At the r2SCAN meta-GGA level, antisite Si on the Hf sublattice complexed with antisite Si on the Hf sublattice (SiHf–SiHf) in hafnon (hafnium orthosilicate) (charge +3, C1 symmetry, local vibrational mode: the 3rd highest of 4 found about its light atoms, in a phonon gap) (remark: further local modes may be missing) shows a share of the mode's kinetic energy (on one of the defect's two Si) of 0.03, a share of the mode's kinetic energy (on an O 1.68 Å from the defect's Si, the lower in share of 2 such) of 0.03 and a share of the mode's kinetic energy (on an O 1.72 Å from the defect's Si) of 0.03.
According to r2SCAN meta-GGA, Zn on Ga's site next to interstitial F in wurtzite GaN (space group P63mc) (charge -1, Cs symmetry, local vibrational mode: the highest of 6, mostly of atoms other than the defect's F) (remark: may lie within the host's longitudinal optical band) has a share of the mode's kinetic energy (on an N 2.40 Å from the defect's F, the higher in share of 2 such) of 0.41, a share of the mode's kinetic energy (on an N 2.40 Å from the defect's F, the lower in share of 2 such) of 0.40, a share of the mode's kinetic energy (on the defect's F) of 0.04 and a share of the mode's kinetic energy (on an N 2.20 Å from the defect's F) of 0.04.
According to r2SCAN meta-GGA, a Be substitutional on In (BeIn) in cubic indium(III) oxide (charge -1, C1 symmetry, local vibrational mode: the 2nd highest of 3 found about its light atoms) has a share of the mode's kinetic energy (on the defect's Be) of 0.56, a share of the mode's kinetic energy (on an O 1.62 Å from the defect's Be) of 0.16, a share of the mode's kinetic energy (on a nearby O) of 0.07, a share of the mode's kinetic energy (on an O 1.60 Å from the defect's Be) of 0.06 and an angle of the motion from a ⟨110⟩ direction (for the defect's Be) of 12 degrees.
At the r2SCAN meta-GGA level, Al on La's site next to Al on La's site in hexagonal La2O3 (space group P-3m1) (charge 0, Ci but nearly C2h symmetry, local vibrational mode: the 4th highest of 7) shows a share of the mode's kinetic energy (on an O 1.77 Å from the defect's Al, the 3rd highest in share of 4 such) of 0.04, a share of the mode's kinetic energy (on an O 1.77 Å from the defect's Al, the 4th highest in share of 4 such) of 0.04 and an angle of the motion from the c axis (for one of the defect's two Al) of 79 degrees.
According to r2SCAN meta-GGA, a Mg substitutional on Zn complexed with a Li interstitial defect ($\mathrm{Mg_{Zn}}$–$\mathrm{Li_{i}}$) in wurtzite zinc(II) oxide (space group P6$_{3}$mc) (charge +1, Cs symmetry, local vibrational mode: the highest of 5) (remark: may lie within the host's longitudinal optical band) has a share of the mode's kinetic energy (on the defect's Li) of 0.34, a share of the mode's kinetic energy (on an O 1.92 Å from the defect's Li, the highest in share of 3 such) of 0.07, a share of the mode's kinetic energy (on an O 1.92 Å from the defect's Li, the 2nd highest in share of 3 such) of 0.05, a share of the mode's kinetic energy (on an O 1.96 Å from the defect's Mg, the higher in share of 2 such) of 0.03, a share of the mode's kinetic energy (on an O 1.92 Å from the defect's Li, the 3rd highest in share of 3 such) of 0.02 and a share of the mode's kinetic energy (on an O 1.96 Å from the defect's Mg, the lower in share of 2 such) of 0.02.
At the r2SCAN meta-GGA level, a B substitutional on Mg complexed with a N substitutional on O (BMg–NO) in rock-salt magnesia (charge 0, Cs symmetry, local vibrational mode: the 2nd highest of 4) shows a share of the mode's kinetic energy (on the defect's B) of 0.72, a share of the mode's kinetic energy (on an O 1.47 Å from the defect's B, the higher in share of 2 such) of 0.08, a share of the mode's kinetic energy (on an O 1.47 Å from the defect's B, the lower in share of 2 such) of 0.07, a share of the mode's kinetic energy (on the defect's N) of 0.04 and an angle of the motion from a ⟨110⟩ direction (for the defect's B) of 0 degrees.
At the r2SCAN meta-GGA level, antisite Ga on the Sb sublattice complexed with a H interstitial defect ($\mathrm{Ga_{Sb}}$–$\mathrm{H_{i}}$) in cubic gallium antimonide (charge -1, Cs but nearly C3v symmetry, local vibrational mode: the 3rd highest of 5, a bend or wag of H across its bonds to Ga and Ga) (remark: less sure, as it changed much with one k-point) shows a share of the mode's kinetic energy (on the defect's H) of 0.63, a share of the mode's kinetic energy (on a Ga 1.70 Å from the defect's H) of 0.14, a share of the mode's kinetic energy (on a nearby Ga, the higher in share of 2 such) of 0.07, a share of the mode's kinetic energy (on a nearby Ga, the lower in share of 2 such) of 0.07 and an angle of the motion from a ⟨110⟩ direction (for the defect's H) of 2 degrees.
At the r2SCAN meta-GGA level, a Cl substitutional on C complexed with a Mg substitutional on Si (ClC–MgSi) in 4H-silicon carbide (4H polytype, charge 0, C1 symmetry, local vibrational mode: the only one, mostly of atoms other than the defect's Mg) (remark: may lie within the host's longitudinal optical band) shows a share of the mode's kinetic energy (on a C 2.02 Å from the defect's Mg, the higher in share of 2 such) of 0.24 and a share of the mode's kinetic energy (on a C 2.02 Å from the defect's Mg, the lower in share of 2 such) of 0.23.